Calculated properties

r2SCAN predicts that Rh5 V1 Zn2 (#139) has a magnetic moment per atom of 0.00 Bohr magnetons per atom.
r2SCAN+U gives Ba2 F10 Mg2 Mn1 (#12) a magnetic moment per atom of 0.33 Bohr magnetons per atom.
r2SCAN+U+rVV10 gives Ag1 Br6 Co2 Cs1 (#15) a magnetic moment per atom of 0.00 Bohr magnetons per atom.
r2SCAN+rVV10 predicts that Np1 Pa2 Rb3 Te6 (#12) has a magnetic moment per atom of 0.00 Bohr magnetons per atom.